Simulation summary

When B1 PbSe is calculated with DFT (PBEsol), the shear modulus (Hill average) is 29.43 GPa, the Young's modulus (Hill average) is 74.66 GPa, the elastic constant C11 is 135.3 GPa, the elastic constant C12 is 12.95 GPa, the elastic constant C44 is 17.16 GPa and the Poisson's ratio (Hill average) is 0.268. As measured, PbSe (Fm-3m) has a shear modulus of 25.9 GPa (clausthalite), a Young's modulus of 65.2 GPa (300 K, ultrasonic pulse-echo), a C11 of 117.8 GPa (cubic, single crystal, 298 K), a C12 of 19.8 GPa (rock salt, 195.8 K), a C44 of 16 GPa (cubic) and a Poisson's ratio of 0.27 (polycrystal, PECS sintered).